We ran LDA on a 2D sheet of SnPtS4 (C2/m, no. 12) (4 layers) and found that its electron affinity is 5.44 eV.
We ran LDA on an In substitutional on Si (site 2 of 2) in ordered Sn0.25Si0.25Ge0.5 (R3m, no. 160) (1 in 8) (remark: doubtful: it includes the strain energy of another functional's geometry) and found that its substitution energy is 0.29 eV.
We ran PBEsol on Cd substituting for In in ScCu2InO4 (P-3m1) (under -1% of biaxial strain in the (0001) plane, 1 in 4) and found that its substitution energy is 1.86 eV.
When the (110) surface of fluorite-type ScH2 (Fm-3m) (8.4 Å film) is calculated with r2SCAN, the density of states within about 0.2 eV of the Fermi level is 0.256 states/eV per atom.
We ran PBEsol on TaNbAs2Sb2 (Cm, no. 8) (remark: doubtful: the average over energy may be far from the value at the Fermi level itself, and can even change the other way) and found that its density of states within about 0.4 eV of the Fermi level is 0.195 states/eV per atom.
We ran PBEsol on a S substitutional on N (site 3 of 3) in ordered Hf0.2Ti0.8N (R-3m, no. 166) (20% S) and found that its density of states within about 0.4 eV of the Fermi level is 0.496 states/eV per atom.
When a (11-20) slab of anti-CdCl2-type caesium oxide (18.6 Å film) is calculated with BLYP, the surface energy is 0.20 J/m2.
When a (001) slab of orthorhombic nickel germanide (Pnma, no. 62) (8.6 Å film) is calculated with PBEsol, the work function is 4.56 eV.
When a neutral Se vacancy in a sheet of ordered SnS1.5Se0.5 (36-atom cell, from the pure elements) is calculated with r2SCAN, the formation energy is 1.69 eV.
We ran LDA on Mg2Hf2ZrTiO10 (Cm, no. 8) and found that its computed band gap is 3.32 eV.
We ran PBEsol on ordered Hf0.5Zr0.5O2 (I41/a, no. 88) and found that its static dielectric constant is 55.3. Measurements on Hf0.5Zr0.5O2 (alloy, mixed orthorhombic/tetragonal) find a static permittivity of 36 (298 K, 10 nm ALD film, oxygen-rich (10 s ozone dose), 1 kHz, zero bias, small-signal capacitance).
We ran LDA on LiAgCl2 (I41/amd, no. 141) and found that its computed widest gap near the Fermi level is 1.376 eV and its computed gap between filled and empty levels is 1.376 eV.
When an O substitutional on F in calcium fluoride (I4/mmm, no. 139) (under -2% of biaxial strain in the (001) plane, 6.25% O) is calculated with PBEsol, the net spin moment of the cell is 1 μB and the largest spin moment on one atom is 0.666 μB.
We ran AM05 on a Sn substitutional on Al (4-fold site) in a sheet of CuAl2S4 (1 in 8) (remark: doubtful: it includes the strain energy of another functional's geometry) and found that its substitution energy is 2.06 eV.
We ran vdW-DF2 on CuSnO2 (P4mm, no. 99) and found that its mean Fermi velocity is 3.483 10⁵ m/s.
We ran rev-vdW-DF2 on a 2D sheet of CoNiBr4 (C2/m, no. 12) (2 layers) and found that its work function is 6.02 eV.